Calculated properties

LDA run on LiSrZrNbO₆ (space group F4̄3m) finished: effective mass of electrons = 0.46 m₀
WC run on Mg₂SSe (space group Ima2) finished: computed band-gap energy = 2.57 eV